Simulation summary

crystal, case, theory, remark, result
compacted SiO2 glass, "reaction Si-O + HF → Si-F + H-O of one molecule with one Si-O bond, a single typical 1.63 Å bond between the attacked Si (bound to 4 O) and the leaving O (bound to 2 Si, bond angle 148°)", r2SCAN on r2SCAN+rVV10 geometries, not checked against measurements; the glass is a bond-switching model, relative energy ΔE of the reactant complex (free gas + empty glass = 0) 0.82 eV
N(CH3)4⁺-assisted Si–O cleavage by aqueous OH⁻ in the Si(OH)2F-OSiH3 model of SiO2, "1 M pre-complexed etchant, +3 explicit H2O, associative route", PBE0-D3(BJ)/SMD//B3LYP-D4, this method missed its lab check, Δ‡G at 25 °C (greatest increase from the reactants or any preceding local minimum) 56.3 kJ mol⁻¹; log10 of the pseudo-first-order Eyring rate constant per bond in s⁻¹ at 25 °C and 1 mol/L preassociated etchant 2.9